Computed values

- RbLaW2O8 (rubidium lanthanum tungsten oxide) (space group C2/m), at 600 K: r2SCAN cubic force at classical thermal amplitudes (% of harmonic) 21, four-phonon percentage of the total scattering rate of heat-carrying phonons 14, percentage of κ_lat carried by phonon coherences 30
- M'-TaErO4, at 300 K: r2SCAN cubic force at classical thermal amplitudes (% of harmonic) 14, four-phonon percentage of the total scattering rate of heat-carrying phonons 5, percentage of κ_lat carried by phonon coherences 5
- half-Heusler RhScTe, at 300 K: r2SCAN cubic force at classical thermal amplitudes (% of harmonic) 16, four-phonon percentage of the total scattering rate of heat-carrying phonons 5, percentage of κ_lat carried by phonon coherences 0.00
- ZnBeTe2 (zinc beryllium telluride) (space group P-4m2), at 600 K: r2SCAN+rVV10 cubic force at classical thermal amplitudes (% of harmonic) 26, four-phonon percentage of the total scattering rate of heat-carrying phonons 21, percentage of κ_lat carried by phonon coherences 1
- SrVO5P (space group C2/c), at 600 K: r2SCAN+U cubic force at classical thermal amplitudes (% of harmonic) 21, four-phonon percentage of the total scattering rate of heat-carrying phonons 12, percentage of κ_lat carried by phonon coherences 24
- Sr2GeO4 (space group P21/c), at 300 K: r2SCAN cubic force at classical thermal amplitudes (% of harmonic) 17, four-phonon percentage of the total scattering rate of heat-carrying phonons 10, percentage of κ_lat carried by phonon coherences 24
- NiCu2GeO4 (space group P2/m), at 600 K: r2SCAN+U cubic force at classical thermal amplitudes (% of harmonic) 22, four-phonon percentage of the total scattering rate of heat-carrying phonons 20, percentage of κ_lat carried by phonon coherences 3
- Ga4Sb3As (space group P-43m), at 600 K: r2SCAN+rVV10 cubic force at classical thermal amplitudes (% of harmonic) 24, four-phonon percentage of the total scattering rate of heat-carrying phonons 23, percentage of κ_lat carried by phonon coherences 2
- Nd2S3 (neodymium sulfide) (space group Pnma), at 300 K: r2SCAN cubic force at classical thermal amplitudes (% of harmonic) 16, four-phonon percentage of the total scattering rate of heat-carrying phonons 5, percentage of κ_lat carried by phonon coherences 8
- InSiS3 (space group P-31m), at 600 K: r2SCAN+rVV10 cubic force at classical thermal amplitudes (% of harmonic) 22, four-phonon percentage of the total scattering rate of heat-carrying phonons 11, percentage of κ_lat carried by phonon coherences 8
- CoFeCrO4 (cobalt iron chromium oxide) (space group Imma), at 600 K: r2SCAN+U cubic force at classical thermal amplitudes (% of harmonic) 23, four-phonon percentage of the total scattering rate of heat-carrying phonons 7, percentage of κ_lat carried by phonon coherences 5
- CuAu-I AlGaAs2, at 600 K: r2SCAN cubic force at classical thermal amplitudes (% of harmonic) 22, four-phonon percentage of the total scattering rate of heat-carrying phonons 18, percentage of κ_lat carried by phonon coherences 0.00
- Mg2CdS3 (magnesium cadmium sulfide) (space group Fdd2), at 300 K: r2SCAN cubic force at classical thermal amplitudes (% of harmonic) 21, four-phonon percentage of the total scattering rate of heat-carrying phonons 12
- MgZn2P2 (magnesium zinc phosphide) (space group P-3m1), at 300 K: r2SCAN cubic force at classical thermal amplitudes (% of harmonic) 24, four-phonon percentage of the total scattering rate of heat-carrying phonons 10, percentage of κ_lat carried by phonon coherences 7
- LiLuW2O8 (space group P2/c), at 300 K: r2SCAN cubic force at classical thermal amplitudes (% of harmonic) 15, four-phonon percentage of the total scattering rate of heat-carrying phonons 6, percentage of κ_lat carried by phonon coherences 16
- NaBa3RuO6 (sodium barium ruthenium oxide) (space group R-3c), at 300 K: r2SCAN cubic force at classical thermal amplitudes (% of harmonic) 18, four-phonon percentage of the total scattering rate of heat-carrying phonons 4, percentage of κ_lat carried by phonon coherences 6